Compound & System & Method & Remark & lg of the uptake rate on W(110) relative to that on hydroxylated Si$_{3}$N$_{4}$, at 150 °C & lg of the uptake rate on W(110) relative to that on hydroxylated Si$_{3}$N$_{4}$, at 250 °C & lg of the uptake rate on W(110) relative to that on hydroxylated Si$_{3}$N$_{4}$, at 350 °C \\
\hline
bare W(110) vs. the (0001) face of β-Si$_{3}$N$_{4}$ with 6.0 OH and 6.0 NH per nm² & initial uptake of tetrakis(dimethylamido)hafnium after the inhibitor (dimethylamino)trimethylsilane (100 Pa; a layer with a one-molecule gap in each cell wherever it stays), precursor pressure of 10 Pa & transition-state theory on optB88-vdW//r2SCAN+rVV10 (no better than guessing on published processes) & r2SCAN+rVV10 missed its lab check on sticking probabilities; first steps on ideal surfaces, not a film's selectivity; the slab has a lower form; this approach missed its lab check on selectivity; uptake on W(110) may be too high; uptake on hydroxylated Si3N4 is rough & 0.0 & 0.0 & 0.0 \\